Computed values

[LDA] TiRuAl₂ (F4̄3m): average electron effective mass = 0.41 m_0
[r²SCAN] CsNaZrF₆ (P312) (remark: doubtful): average electron effective mass = 5.51 m_0
[mBEEF] CaOBr (C2/m) (remark: doubtful): average electron effective mass = 1.37 m_0
[TASK] CsInS₂ (I4/mcm): average electron effective mass = 0.45 m_0
[LDA] BeZnGeSiAs4 (I-4): average electron effective mass = 0.31 m_0
[r²SCAN] In₅Cl₂Br₃ (C2/m): average electron effective mass = 0.29 m_0
[HISS+SOC] Zn₂Ge₂P₃Sb (C2): average electron effective mass = 0.21 m_0
[mBEEF] Bi₂O₂ClI (P4mm): average electron effective mass = 0.41 m_0
[HSE] Mg₂SeTe (R3̄m): average electron effective mass = 0.24 m_0
[rSCAN] MgAgGaTe₃ (Cm): average electron effective mass = 0.12 m_0
[HSE] KGaPH (P3m1): average electron effective mass = 0.17 m_0
[EV93] Cu₂CdSiSTe₂Se (Cm): average electron effective mass = 0.15 m_0